trigonal Ge3Si2C3 [#156], (11-20) facet, 8.2 Å thick / PBEsol / density of states within about 0.2 eV of the Fermi level 0.274 states/eV per atom
LiIrGa2, (110) film, about 8 Å thick, with Ag for the outermost Li / r2SCAN+rVV10 / density of states within about 0.2 eV of the Fermi level 0.422 states/eV per atom
AlB2-type yttrium diboride, (11-20) facet, 8.2 Å thick / PBEsol / density of states within about 0.2 eV of the Fermi level 0.365 states/eV per atom
CdI2-type palladium ditelluride, (11-20) facet, 10.1 Å thick / PBEsol / density of states within about 0.2 eV of the Fermi level 0.491 states/eV per atom
D019 Ti3Sn [P63/mmc], (0001) surface, 7.0 Å film / RPBE / density of states within about 0.2 eV of the Fermi level 1.946 states/eV per atom
monoclinic VPt2Se6 [#12] / r2SCAN+rVV10 (remark: doubtful: the cell's symmetry or starting geometry may have kept it from a lower structure) / density of states within about 0.2 eV of the Fermi level 0.344 states/eV per atom / spin polarisation near the Fermi level 45.83 % / largest spin moment on one atom 1.697 μB
hexagonal NbSeTe [#186], two-dimensional (2D) nanosheet, 4L / rev-vdW-DF2 / density of states within about 0.2 eV of the Fermi level 1.028 states/eV per atom
B27 titanium monosilicide, (100) facet, 6.5 Å thick / PBEsol (remark: doubtful) / density of states within about 0.2 eV of the Fermi level 0.605 states/eV per atom